Q: What does WC give for a (1 0 0)-oriented surface of alpha-diplatinum silicide (9.8 Å slab)?
A: The density of electronic states g(E) within roughly 0.2 eV on either side of the Fermi level is 0.415 states/eV per atom.

Task: estimate the optB88-vdW result for the (11-20) surface of IrNi3 [R-3m] (6.5 Å film).
Answer: density of electronic states g(E) within roughly 0.2 eV on either side of the Fermi level 1.863 states/eV per atom, degree of spin polarisation around E<sub>F</sub> -42.36 % and maximum local spin moment 0.718 Bohr magnetons

Q: What does PW91 give for a (11-20)-oriented surface of hexagonal close-packed platinum (4.1 Å slab)?
A: The density of electronic states g(E) within roughly 0.2 eV on either side of the Fermi level is 2.393 states/eV per atom.

Task: estimate the GGA-PBEsol result for a (1 0 0)-oriented surface of ZrSi2-type hafnium disilicide (7.3 Å slab).
Answer: density of electronic states g(E) within roughly 0.2 eV on either side of the Fermi level 0.654 states/eV per atom